Calculated properties

According to r2SCAN+rVV10, a gain peak (mostly the symmetric B-H stretch of BH2 bonded to two Ge) in the infrared difference spectrum (after less before, reacting groups only, field normal to the surface, 20 cm-1 line width) of the step BH3(g) + H* → BH2* + H2(g) (at a surface Ge atom next to Ge) on H/Si(001)-(2×1) (2.4 nm² cell) (remark: not checked against measurements; this method's intensities are noisy on Si and Ge, and weak ones by twofold or more; the product may have lower forms) has an infrared intensity gained (per cell, as that of one line of the same height) of 22 km/mol.